Computed values

r²SCAN predicts that the 151Eu Mössbauer effect in EuB$_{4}$O$_{7}$ (Pmn2$_{1}$, orthorhombic) has an isomer shift against EuF3 (Eu) of -15.1 mm/s, a quadrupole coupling (Eu) of 8.05 mm/s, a field gradient Vzz (Eu) of 6.40 ×10²¹ V/m² and a field gradient's asymmetry (Eu) of 0.83.
r2SCAN+rVV10 gives the 151Eu Mössbauer effect in Rb$_{4}$EuBr$_{6}$ (R-3c, rhombohedral) an isomer shift against EuF3 (Eu) of -13.2 mm/s, a quadrupole coupling (Eu) of -0.33 mm/s, a field gradient Vzz (Eu) of -0.26 ×10²¹ V/m² and a field gradient's asymmetry (Eu) of 0.00.
r2SCAN+rVV10 gives the 151Eu nuclear gamma resonance (NGR) spectrum of C4H5EuN2O7S (P21/c) an isomer shift against EuF3 (Eu) of 0.9 mm/s.
r²SCAN gives the 151Eu Mössbauer effect in EuYIn$_{2}$ (P4/mmm, tetragonal) an isomer shift against EuF3 (Eu) of -8.7 mm/s, a quadrupole coupling (Eu) of -4.87 mm/s, a field gradient Vzz (Eu) of -3.88 ×10²¹ V/m² and a field gradient's asymmetry (Eu) of 0.21.
r²SCAN predicts that the 151Eu Mössbauer effect in RaEuF$_{5}$ (C2/c, monoclinic) has an isomer shift against EuF3 (Eu) of 1.9 mm/s.
r²SCAN predicts that the 151Eu Mössbauer effect in LaEuRu$_{4}$Si$_{4}$ (P4/mmm, tetragonal) has an isomer shift against EuF3 (Eu) of -6.4 mm/s, a quadrupole coupling (Eu) of -23.74 mm/s, a field gradient Vzz (Eu) of -18.9 ×10²¹ V/m² and a field gradient's asymmetry (Eu) of 0.00.
r2SCAN+rVV10 gives the 151Eu Mössbauer spectrum of EuBrCl (Pnma) an isomer shift against EuF3 (Eu) of -14.5 mm/s, a quadrupole coupling (Eu) of -7.02 mm/s, a field gradient Vzz (Eu) of -5.58 ×10²¹ V/m² and a field gradient's asymmetry (Eu) of 0.85.
r²SCAN gives the 151Eu Mössbauer spectrum of Na3EuF7 (Cm) an isomer shift against EuF3 (Eu) of 9.7 mm/s.
r²SCAN predicts that the 151Eu Mössbauer effect in EuSn(PO$_{4}$)$_{2}$ (C2/m, monoclinic) has an isomer shift against EuF3 (Eu) of -15.3 mm/s, a quadrupole coupling (Eu) of -22.51 mm/s, a field gradient Vzz (Eu) of -17.9 ×10²¹ V/m² and a field gradient's asymmetry (Eu) of 0.40.
r²SCAN predicts that the 151Eu Mössbauer effect in EuSi$_{6}$ (Cmcm, orthorhombic) has an isomer shift against EuF3 (Eu) of -11.0 mm/s, a quadrupole coupling (Eu) of 6.66 mm/s, a field gradient Vzz (Eu) of 5.30 ×10²¹ V/m² and a field gradient's asymmetry (Eu) of 0.27.
r²SCAN predicts that the 151Eu Mössbauer spectrum of EuNi6S8 (R-3) has an isomer shift against EuF3 (Eu) of -10.7 mm/s, a quadrupole coupling (Eu) of -13.59 mm/s, a field gradient Vzz (Eu) of -10.8 ×10²¹ V/m² and a field gradient's asymmetry (Eu) of 0.00.
r2SCAN+rVV10 gives the 151Eu Mössbauer effect in Cs$_{2}$LiEuI$_{6}$ (Fm-3m, cubic) an isomer shift against EuF3 (Eu) of -4.3 mm/s.
r²SCAN predicts that the 151Eu Mössbauer effect in EuAuIn$_{4}$ (Cmcm, orthorhombic) has an isomer shift against EuF3 (Eu) of -11.2 mm/s, a quadrupole coupling (Eu) of 9.65 mm/s, a field gradient Vzz (Eu) of 7.68 ×10²¹ V/m² and a field gradient's asymmetry (Eu) of 0.03.
r2SCAN+rVV10 predicts that the 151Eu Mössbauer effect in Pb$_{2}$EuS$_{3}$ (P-3m1, trigonal) has an isomer shift against EuF3 (Eu) of -10.8 mm/s, a quadrupole coupling (Eu) of 2.35 mm/s, a field gradient Vzz (Eu) of 1.87 ×10²¹ V/m² and a field gradient's asymmetry (Eu) of 0.00.
r2SCAN+rVV10 gives the 151Eu Mössbauer effect in Sr$_{3}$EuCl$_{8}$ (I4/mmm, tetragonal) an isomer shift against EuF3 (Eu) of -14.9 mm/s and a quadrupole coupling (Eu) of 0.00 mm/s.
r²SCAN gives the 151Eu Mössbauer effect in EuCrF$_{5}$ (P2$_{1}$/c, monoclinic) an isomer shift against EuF3 (Eu) of -10.3 mm/s.
r²SCAN predicts that the 151Eu Mössbauer effect in Eu$_{2}$BN$_{2}$Cl (R-3m, rhombohedral) has an isomer shift against EuF3 (Eu) of -11.3 mm/s, a quadrupole coupling (Eu) of 24.68 mm/s, a field gradient Vzz (Eu) of 19.6 ×10²¹ V/m² and a field gradient's asymmetry (Eu) of 0.00.
r²SCAN predicts that the 151Eu Mössbauer effect in Fr$_{3}$EuF$_{6}$ (R-3m, rhombohedral) has an isomer shift against EuF3 (Eu) of 2.3 mm/s.
r²SCAN gives the 151Eu Mössbauer effect in KEu(NH$_{2}$)$_{3}$ (P2$_{1}$/c, monoclinic) an isomer shift against EuF3 (Eu) of -10.3 mm/s, a quadrupole coupling (Eu) of -16.90 mm/s, a field gradient Vzz (Eu) of -13.5 ×10²¹ V/m² and a field gradient's asymmetry (Eu) of 0.76.
r2SCAN+rVV10 predicts that the 151Eu Mössbauer spectrum of C45H27EuO6 (P1) has an isomer shift against EuF3 (Eu) of -2.8 mm/s.
r²SCAN gives the 151Eu Mössbauer effect in CaEuRh$_{2}$Sn$_{4}$ (Amm2, orthorhombic) an isomer shift against EuF3 (Eu) of -8.7 mm/s, a quadrupole coupling (Eu) of -13.75 mm/s, a field gradient Vzz (Eu) of -10.9 ×10²¹ V/m² and a field gradient's asymmetry (Eu) of 0.88.
r2SCAN+rVV10 predicts that the 151Eu Mössbauer effect in FrEuCl$_{3}$ (P4/mbm, tetragonal) has an isomer shift against EuF3 (Eu) of -13.4 mm/s, a quadrupole coupling (Eu) of 1.70 mm/s, a field gradient Vzz (Eu) of 1.35 ×10²¹ V/m² and a field gradient's asymmetry (Eu) of 0.00.
r2SCAN+rVV10 predicts that the 151Eu Mössbauer effect in Cs$_{3}$Eu$_{4}$Cl$_{12}$ (Im-3, cubic) has an isomer shift against EuF3 (Eu) of -10.0 mm/s, a quadrupole coupling (Eu) of 5.31 mm/s, a field gradient Vzz (Eu) of 4.23 ×10²¹ V/m² and a field gradient's asymmetry (Eu) of 0.00.
r2SCAN+rVV10 predicts that the 151Eu Mössbauer effect in Na$_{3}$Eu$_{3}$GaSb$_{4}$ (P6$_{3}$mc, hexagonal) has an isomer shift against EuF3 (Eu) of -10.9 mm/s, a quadrupole coupling (Eu) of 5.42 mm/s, a field gradient Vzz (Eu) of 4.31 ×10²¹ V/m² and a field gradient's asymmetry (Eu) of 0.76.
r²SCAN predicts that the 151Eu Mössbauer spectrum of EuAsO2Cl (P21/m) has an isomer shift against EuF3 (Eu) of -13.1 mm/s, a quadrupole coupling (Eu) of 11.63 mm/s, a field gradient Vzz (Eu) of 9.25 ×10²¹ V/m² and a field gradient's asymmetry (Eu) of 0.66.
r²SCAN gives the 151Eu Mössbauer effect in EuAuP (P6$_{3}$/mmc, hexagonal) an isomer shift against EuF3 (Eu) of -10.7 mm/s, a quadrupole coupling (Eu) of -2.24 mm/s, a field gradient Vzz (Eu) of -1.78 ×10²¹ V/m² and a field gradient's asymmetry (Eu) of 0.00.
r²SCAN gives the 151Eu Mössbauer spectrum of SmEuCuS3 (Pnma) an isomer shift against EuF3 (Eu) of -12.4 mm/s, a quadrupole coupling (Eu) of -4.39 mm/s, a field gradient Vzz (Eu) of -3.49 ×10²¹ V/m² and a field gradient's asymmetry (Eu) of 0.34.
r²SCAN gives the 151Eu Mössbauer effect in Eu$_{2}$MgVO$_{6}$ (C2/m, monoclinic) an isomer shift against EuF3 (Eu) of -5.6 mm/s.
r2SCAN+rVV10 gives the 151Eu Mössbauer spectrum of LiEuPSe4 (Ama2) an isomer shift against EuF3 (Eu) of -12.3 mm/s, a quadrupole coupling (Eu) of -13.66 mm/s, a field gradient Vzz (Eu) of -10.9 ×10²¹ V/m² and a field gradient's asymmetry (Eu) of 0.14.
r²SCAN gives the 151Eu Mössbauer spectrum of EuCuSb (P63/mmc) an isomer shift against EuF3 (Eu) of -10.8 mm/s, a quadrupole coupling (Eu) of -1.79 mm/s, a field gradient Vzz (Eu) of -1.42 ×10²¹ V/m² and a field gradient's asymmetry (Eu) of 0.00.
r²SCAN predicts that the 151Eu Mössbauer effect in EuCuSeF (P4/nmm, tetragonal) has an isomer shift against EuF3 (Eu) of -13.6 mm/s, a quadrupole coupling (Eu) of 2.61 mm/s, a field gradient Vzz (Eu) of 2.08 ×10²¹ V/m² and a field gradient's asymmetry (Eu) of 0.00.
r²SCAN predicts that the 151Eu nuclear gamma resonance (NGR) spectrum of Mo2EuTlO8 (Pbcn, #60) has an isomer shift against EuF3 (Eu) of 1.7 mm/s.